Calculated properties

formula, symmetry, system, functional, remark, maximum zone-center phonon frequency (no LO-TO splitting) [cm^-1]
Ta4AgPd5, Cmmm, -, PBEsol, without LO-TO splitting, 203
AgAuCl6, R-3, "-1.5% biaxial strain in the (0001) plane, other dimensions held", N12, without LO-TO splitting, 301
Ba2MgS2Cl2, I4/mmm, -, BLYP, without LO-TO splitting, 321
TiZnSi, Cmcm, -, PBEsol, without LO-TO splitting, 406